Simulation summary

compound; symmetry; case; functional; result
Mn3FePt2Ni6; Pmm2; -; PBEsol+DMFT; "largest lasting moment of a d shell in the paramagnet 3.560 μB; largest instantaneous moment of a d shell 3.721 μB"
FeCo3Zn4; P4/mmm; -; PBEsol+DMFT; "largest lasting moment of a d shell in the paramagnet 2.048 μB; largest instantaneous moment of a d shell 2.409 μB"
NiTa2F12; P-1; -; PBEsol+DMFT; "largest lasting moment of a d shell in the paramagnet 1.927 μB; largest instantaneous moment of a d shell 1.946 μB"
cubic Laves phase ScCo2; -; -; PBEsol+DMFT; "largest lasting moment of a d shell in the paramagnet 0.269 μB; largest instantaneous moment of a d shell 1.461 μB; mass enhancement of the quasiparticles 1.483"
RuNi2AgCu4; R-3m; -; PBEsol+DMFT; "largest lasting moment of a d shell in the paramagnet 0.481 μB; largest instantaneous moment of a d shell 1.556 μB; mass enhancement of the quasiparticles 1.715"
SrMnZnAs; P4/nmm; using the SrMnZnP cell parameters; PBEsol+DMFT; "largest lasting moment of a d shell in the paramagnet 2.126 μB; largest instantaneous moment of a d shell 2.727 μB"
Y2Ni4AlSi3; P-4m2; +0.8% biaxial strain in the (001) plane; PBEsol+DMFT; "largest lasting moment of a d shell in the paramagnet 0.085 μB; largest instantaneous moment of a d shell 1.002 μB; mass enhancement of the quasiparticles 1.142"
Y3Fe2Au; P4/mmm; using the Y3Ru2Au cell parameters; PBEsol+DMFT; "largest lasting moment of a d shell in the paramagnet 1.316 μB; largest instantaneous moment of a d shell 2.093 μB; mass enhancement of the quasiparticles 2.398"
Fe3Co2; P-3m1; -4.5% biaxial strain in the (0001) plane, other dimensions held; PBEsol+DMFT; "largest lasting moment of a d shell in the paramagnet 2.080 μB; largest instantaneous moment of a d shell 2.466 μB"
DyRu2BP; Cmcm; (001) biaxial strain, ε = -1.5%; PBEsol+DMFT; "largest lasting moment of a d shell in the paramagnet 0.043 μB; largest instantaneous moment of a d shell 1.482 μB; mass enhancement of the quasiparticles 1.103"
Mo3InO9; P6mm; +2.4% uniaxial strain along [0001]; PBEsol+DMFT; "largest lasting moment of a d shell in the paramagnet 0.297 μB; largest instantaneous moment of a d shell 1.574 μB; mass enhancement of the quasiparticles 1.378"
Mg4RuAg3; P4/mmm; -; PBEsol+DMFT; "largest lasting moment of a d shell in the paramagnet 0.267 μB; largest instantaneous moment of a d shell 1.341 μB; mass enhancement of the quasiparticles 1.227"